{"formula": "HfZrO4", "sg": "Pc", "case": "Sc on Hf's site next to Sr on Hf's site, polar orthorhombic phase, Hf and Zr in alternate (001) planes, charge -1, atom: O with 1 O at 1.49 Å, 1 Sc at 2.12 Å, 1 Zr at 2.16 Å and 1 Sr at 2.53 Å, 2.1 Å from the defect", "xc": "r²SCAN ΔSCF", "remark": "such values missed their lab check", "initial-state part of the O 1s shift (relative to the same site in the perfect crystal) [eV]": 2.80}
{"formula": "clean m-ZrO₂(1̄11)", "case": "O atom (bonded to H and O, and to Zr of the surface; donating an H bond to O) of intact adsorbed H2O2, adsorption density 0.75 nm⁻²", "xc": "r²SCAN ΔSCF on r²SCAN+rVV10 geometries", "remark": "not checked against measurements; at best metastable, as a reacted form is lower", "initial-state part of the O 1s shift (relative to O bonded to H and O in gaseous H2O2) [eV]": 0.32}
{"formula": "hydroxylated hexagonal La₂O₃(0001) surface at a coverage of 10.0 OH nm⁻²", "case": "surface O atom (bonded to 3 La, and to Si of the adsorbate; 0.1 Å below the adsorbate-free surface's top heavy atom) beside reacted SiMe3Cl (split into C3H9Si (on O) and Cl (on La)), adsorption density 0.83 nm⁻²", "xc": "r²SCAN ΔSCF on r²SCAN+rVV10 geometries", "remark": "its lab check passed, but had no case like this; one of several forms of this termination; the surface is metastable, as it has a lower form; the substrate's O line converged slowly; other products may be lower", "initial-state part of the O 1s shift (relative to the substrate's own line) [eV]": 0.80}
{"formula": "amorphous-Al₂O₃/bixbyite-In₂O₃(001) stack", "case": "O atom (bonded to 1 W at 1.77 Å and 1 In at 2.19 Å with an angle of 147°; bonded to the added W; 0.6 Å into the bixbyite In2O3 from the interface) at W on In's site with added H (charge +3; spin moment 1 μB; at the interface) in a stack", "xc": "PBEsol ΔSCF on HSE06 geometries", "remark": "atoms' shifts narrowly missed their lab check; one small model of the interface; includes a wider rearrangement of the stack", "initial-state part of the O 1s shift (relative to the same atom without the defect) [eV]": 2.46, "final-state (screening) part of the O 1s shift (relative to the same atom without the defect) [eV]": -0.59}
{"formula": "rhombohedral LaAlO₃", "case": "(V_Al + N_O) complex, charge +2, atom: O with 1 N at 1.28 Å and 4 La at 2.67 to 3.00 Å, 1.3 Å from the defect", "xc": "r²SCAN ΔSCF", "remark": "such values missed their lab check", "initial-state part of the O 1s shift (relative to the perfect crystal) [eV]": 4.12}
{"formula": "model 2 of the SiO₂/Si(111) interface", "case": "O atom (bonded to 2 Si at 1.60 to 1.62 Å with an angle of 161°; 4.1 Å from the defect's centre; 1.9 Å into the amorphous SiO2 from the interface) at a Si dangling bond (backed by three Si, a centre of the Pb family) (charge 0; spin moment 1 μB; 1.1 Å into the Si from the interface) in a stack", "xc": "PBEsol ΔSCF on HSE06 geometries", "remark": "atoms' shifts narrowly missed their lab check; one small model of the interface", "initial-state part of the O 1s shift (relative to the mean line inside the amorphous SiO2 without the defect) [eV]": 0.04, "final-state (screening) part of the O 1s shift (relative to the mean line inside the amorphous SiO2 without the defect) [eV]": -0.53}
{"formula": "amorphous HfO₂/amorphous In₂O₃ heterostructure", "case": "O atom (bonded to 3 In at 2.04 to 2.30 Å; 3.7 Å from the defect's centre; 4.1 Å into the amorphous In2O3 from the interface) at an O vacancy with 2 N in place of 2 O beside it (charge +3; spin moment 1 μB; 1.0 Å into the amorphous In2O3 from the interface) in a stack", "xc": "PBEsol ΔSCF on HSE06 geometries", "remark": "atoms' shifts narrowly missed their lab check; one small model of the interface; includes a wider rearrangement of the stack; an unsure alignment; atoms move off their sites; the defect has rebonded away from its first site", "initial-state part of the O 1s shift (relative to the same atom without the defect) [eV]": 0.38, "final-state (screening) part of the O 1s shift (relative to the same atom without the defect) [eV]": -0.09}
{"formula": "bare In0.5Ga0.5As(110)", "case": "O atom (bonded to Mo) of intact adsorbed MoO2Cl2, coverage 0.69 per nm²", "xc": "r²SCAN ΔSCF on r²SCAN+rVV10 geometries", "remark": "not checked against measurements; the alloy is an ordered stand-in", "initial-state part of the O 1s shift (relative to O bonded to Mo in gaseous MoO2Cl2) [eV]": -0.22}
{"formula": "α-cristobalite SiO2(101) with 4.9 single silanols per nm²", "case": "O atom (in C2H7O3Si; bonded to H and O; accepting an H bond from O, donating an H bond to O) of the adsorbed product of the step O-SiHMe2* + O3 → O-SiMe2(OOOH)* (earlier: SiH2Me2 binds at O-H and loses H as H2), coverage 0.61 per nm²", "xc": "r²SCAN ΔSCF on r²SCAN+rVV10 geometries", "remark": "not checked against measurements; the product may have lower forms", "initial-state part of the O 1s shift (relative to O bonded to O in gaseous O3) [eV]": -1.10}
{"formula": "bare Pt(111) slab", "case": "O atom (in C5MoO5; bonded to C; O-C 1.13 Å) of reacted Mo(CO)6 (split into C5MoO5 (on Pt) and CO (on Pt)), adsorption density 0.94 nm⁻²", "xc": "r²SCAN ΔSCF on r²SCAN+rVV10 geometries", "remark": "not checked against measurements; other products may be lower", "initial-state part of the O 1s shift (relative to O bonded to C in gaseous hexacarbonylmolybdenum, after adding the adsorbate-free surface's work function) [eV]": 0.96}
{"formula": "bare Si(111), with adatoms and rest atoms (2×2)", "case": "O atom (in CO; bonded to C) of reacted CO (inserted into a surface Si-Si bond), coverage 0.65 per nm²", "xc": "r²SCAN ΔSCF on r²SCAN+rVV10 geometries", "remark": "not checked against measurements; the real surface's full reconstruction is left out; other products may be lower", "initial-state part of the O 1s shift (relative to O bonded to C in gaseous CO) [eV]": -1.85}
{"formula": "hydroxyl-covered (0001) face of alpha-Al₂O₃ bearing 15.3 bridged OH groups per square nanometre", "case": "O atom (in C4FeO4; bonded to C; 3.8 Å above the adsorbate-free surface's top heavy atom; one of 2 alike) of the adsorbed product of the step Fe(CO)5 → Fe(CO)4* + CO, adsorption density 0.73 nm⁻²", "xc": "r²SCAN ΔSCF on r²SCAN+rVV10 geometries", "remark": "its lab check passed, but had no case like this; the product may have lower forms", "initial-state part of the O 1s shift (relative to the substrate's own line) [eV]": 3.10}
{"formula": "HfO₂/SiO₂ dielectric stack on the (001) surface of Si₀.₇₅Ge₀.₂₅ constrained in plane to the Si lattice constant", "case": "O atom (bonded to 2 Si at 1.61 to 1.64 Å with an angle of 132°; 4.2 Å from the defect's centre; 0.8 Å into the amorphous SiO2 from the Si0.75Ge0.25/SiO2 interface at the channel's upper face) at a Si vacancy with added 2 H (charge -1; spin moment 1 μB; 2.5 Å into the Si0.75Ge0.25 from the Si0.75Ge0.25/SiO2 interface at the channel's upper face) in a stack", "xc": "PBEsol ΔSCF on HSE06 geometries", "remark": "atoms' shifts narrowly missed their lab check; one small model of the interface; the alloy is an ordered stand-in", "initial-state part of the O 1s shift (relative to the mean line inside the amorphous SiO2 on the channel's upper face without the defect) [eV]": -0.22, "final-state (screening) part of the O 1s shift (relative to the mean line inside the amorphous SiO2 on the channel's upper face without the defect) [eV]": -0.48}
{"formula": "bare Ir(111)", "case": "O atom (bonded to C and Ti) of intact adsorbed Ti(OiPr)4, coverage 0.63 per nm²", "xc": "r²SCAN ΔSCF on r²SCAN+rVV10 geometries", "remark": "not checked against measurements", "initial-state part of the O 1s shift (relative to O bonded to C and Ti in gaseous Ti(OiPr)4, after adding the adsorbate-free surface's work function) [eV]": 2.54}
{"formula": "hydroxylated monoclinic HfO2(001), with 7.6 bridging OH per nm²", "case": "O atom (bonded to N, and to Hf of the surface) of intact adsorbed N2O, coverage 0.95 per nm²", "xc": "r²SCAN ΔSCF on r²SCAN+rVV10 geometries", "remark": "its lab check passed, but had no case like this", "initial-state part of the O 1s shift (relative to the substrate's own line) [eV]": 3.86}